low-density a-InGaZnO4 model with ρ = 5.24 g·cm⁻³, Ga atom (bonded to 4 O; 3.50 Å from the defect) at an O vacancy holding two H (charge +2; as one H on metal and a hydroxyl; the missing O was bonded to 1 In, 1 Ga and 1 Zn; nearest metals Ga at 1.6 Å, Zn at 2.0 Å, Zn at 3.0 Å, In at 3.0 Å and In at 3.6 Å) by r2SCAN (remark: not checked against measurements; a learned potential made the glass; without the cell's charged background, about 0.2 eV higher per unit of positive charge; with the core hole its sign may differ) => Ga 1s binding energy shift in the initial-state approximation, relative to the Ga mean in the pristine film 0.13 eV, initial-state Ga 1s core-level binding energy shift relative to the same atom in the defect-free structure 0.01 eV